Q: What does PBEsol+D3 give for monoclinic K2CdBr3Cl (Cm, no. 8) (remark: doubtful: it includes the strain energy of another functional's geometry)?
A: The mixing energy relative to K2CdBr4 and K2CdCl4 in the C2/m structure is 5.682 meV per atom.